Simulation summary

gaseous InMe(NEt2), name: (diethylamido)(methyl)indium
functional: ωB97X-D3(BJ)
In(center)–C(ligand) distance: 2.190 Å
In-N internuclear distance: 2.050 Å
∠C–In–N: 112 °

the gas-phase ligand exchange In(CH3)3 + SiH2Cl2 → InH(CH3)2 + SiHCl2CH3
functional: ωB97X-D3(BJ)
reacting In-C bond length in reactant 1: 2.15 Å
Mayer bond order (MBO) of the reactive In–C bond in the first reactant: 1.03
q_Hirshfeld(In) in the first reactant: 0.60 e
second reactant's reacting Si–H bond length: 1.47 Å
MBO of the reacting Si–H bond in reactant 2: 0.94
Hirshfeld atomic charge q(Si) in the second reactant: 0.35 e

transition state for the gas-phase protolysis reaction In(CH₃)₃ + N₂H₄ → In(NH₂NH)(CH₃)₂ + CH₄, singlet-state reaction
functional: ωB97X-D3(BJ)
d(In–C) of the breaking bond: 2.47 Å
Mayer bond order for the In-C bond being cleaved: 0.47
d(H–N) of the breaking bond: 1.33 Å
Mayer bond order for the H-N bond being cleaved: 0.40
incipient In–N bond distance: 2.20 Å
Mayer bond order (MBO) of the In–N bond being formed: 0.55

gaseous In(CF3), name: (trifluoromethyl)indium
functional: ωB97X-D3(BJ)
In-C internuclear distance: 2.318 Å

exchange reaction In(CH₃)₃(g) + SiH₂Cl₂(g) → In(CH₃)₂Cl(g) + SiH₂ClCH₃(g)
functional: ωB97X-D3(BJ)
reacting In-C bond length in reactant 1: 2.15 Å
Mayer bond order (MBO) of the reactive In–C bond in the first reactant: 1.03
q_Hirshfeld(In) in the first reactant: 0.60 e
second reactant's reacting Si–Cl bond length: 2.04 Å
MBO of the reacting Si–Cl bond in reactant 2: 1.18
Hirshfeld atomic charge q(Si) in the second reactant: 0.35 e

gaseous InMe2(OPh), name: dimethyl(phenoxo)indium
functional: ωB97X-D3(BJ)
In(center)–C(ligand) distance: 2.122 Å
In-O internuclear distance: 2.032 Å
θ(C–In–C): 142 °
smallest ∠(C–In–O): 106 °
∠(C–In–O)_max: 111 °

gas-phase ligand exchange InCp + Al(CH3)3 → In(CH3) + Al(CH3)2Cp
functional: ωB97X-D3(BJ)
r_In–C (new bond in product 1): 2.22 Å
In–C Mayer bond order in the first product (new bond): 0.96
Hirshfeld partial charge on the In atom of the first product: 0.27 e
new Al–C bond length in the second product: 2.26 Å
MBO(Al–C) for the new bond in the second product: 1.88
Al Hirshfeld charge (product 2): 0.50 e

gaseous InMe(NHMe)⁻, singlet, anion of: methyl(methylamido)indium
functional: ωB97X-D3(BJ)
In(center)–C(ligand) distance: 2.289 Å
In-N internuclear distance: 2.138 Å
∠C–In–N: 92 °

product complex of the gas-phase ligand exchange InCp + AlCl3 → InCl + AlCpCl2, singlet spin state
functional: ωB97X-D3(BJ)
d(In–C) for the bond broken by the reaction: 5.37 Å
MBO(In–C) for the bond broken during the reaction: 0.00
d(Al–Cl) for the bond broken by the reaction: 2.25 Å
MBO(Al–Cl) for the bond broken during the reaction: 0.81
separation of the indium and chlorine atoms between which the reaction forms a bond: 2.88 Å
In-Cl Mayer bond order (bond formed by the reaction): 0.28

protonolysis reaction In(CH₃)₃(g) + CH₃OH(g) → In(CH₃O)(CH₃)₂(g) + CH₄(g)
functional: ωB97X-D3(BJ)
reacting In-C bond length in reactant 1: 2.15 Å
Mayer bond order (MBO) of the reactive In–C bond in the first reactant: 1.03
q_Hirshfeld(In) in the first reactant: 0.60 e
second reactant's reacting H–O bond length: 0.96 Å
MBO of the reacting H–O bond in reactant 2: 0.98

gaseous InMeF2⁺, doublet, cation of: difluoro(methyl)indium
functional: ωB97X-D3(BJ)
In-C internuclear distance: 2.437 Å
In(center)–F(ligand) distance: 1.874 Å
smallest ∠(C–In–F): 100 °
∠(C–In–F)_max: 101 °
θ(F–In–F): 158 °

gaseous InMe2Cl, name: chlorodimethylindium
functional: ωB97X-D3(BJ)
In(center)–C(ligand) distance: 2.126 Å
In-Cl internuclear distance: 2.360 Å
θ(C–In–C): 139 °
∠C–In–Cl: 110 °

exchange reaction In(CH₃)₃(g) + BCl₃(g) → In(CH₃)₂Cl(g) + BCl₂CH₃(g)
functional: ωB97X-D3(BJ)
reacting In-C bond length in reactant 1: 2.15 Å
Mayer bond order (MBO) of the reactive In–C bond in the first reactant: 1.03
q_Hirshfeld(In) in the first reactant: 0.60 e
second reactant's reacting B–Cl bond length: 1.74 Å
MBO of the reacting B–Cl bond in reactant 2: 1.33
Hirshfeld atomic charge q(B) in the second reactant: 0.16 e

gaseous InCp, name: (cyclopentadienyl)indium
functional: ωB97X-D3(BJ)
In(center)–C(ligand) distance: 2.595 Å

gaseous InMe(NH2)⁻, singlet, anion of: amido(methyl)indium
functional: ωB97X-D3(BJ)
remark: a structure keeps a stray imaginary mode
In-C internuclear distance: 2.286 Å
In-N internuclear distance: 2.137 Å
∠C–In–N: 92 °